hexagonal silicon carbide (P$\bar{6}$m2), starting prototype: WC by LAK => calculated electronic band gap 0.0 eV [lab value: SiC (hexagonal, c = 1.5117 nm, P63mc): band gap = 2.86 eV (300 K)]